low-density non-crystalline InGaZnO4 (mass density 4.75 g/cm³), Zn atom (bonded to 4 O at 1.92 to 2.04 Å), quenched structure 7, no defects / r2SCAN meta-GGA (remark: such values missed their lab check; a learned potential made the glass) / ⁶⁷Zn C_Q -15.7 MHz / ηQ 0.82